compound, case, functional, remark, solution energy (taking up rutile SnO2 and giving off monoclinic ZrO2) [eV per Sn], magnitude of the change on doping in the vacuum-level step [eV]
isolated slab with 6 metal-atom layers built from bulk P21/c ZrO2 in the (-111) orientation, "unpassivated slab, 1 Sn in place of Zr per 44 Å² in-plane cell, dopants in the innermost layers", r²SCAN on r²SCAN+rVV10 geometries, not checked against measurements, 0.557, 0.01